Simulation summary

At the transition-state theory on ωB97M-V//r2SCAN+rVV10 level, the reaction O-H* + HfCp2Me2 → O-Hf(C5H5)2Me* + CH4 (HfCp2Me2 = bis(cyclopentadienyl)dimethylhafnium) on amorphous SiO2 with 4.1×10¹⁴ OH/cm² (1.45 nm² cell, gas at 10 Pa) (remark: r2SCAN+rVV10 missed its lab check on sticking probabilities; a lower path may exist; one patch of a glass that a learned potential made; the slab has a lower form) shows a log₁₀ of the net reaction rate per surface site (s⁻¹) at 150 °C, side reactions ignored of 4.1, a log₁₀ of the net reaction rate per surface site (s⁻¹) at 250 °C, side reactions ignored of 3.9, a log₁₀ of the net reaction rate per surface site (s⁻¹) at 350 °C, side reactions ignored of 3.3 and a log₁₀ of the net reaction rate per surface site (s⁻¹) at 450 °C, side reactions ignored of 2.7.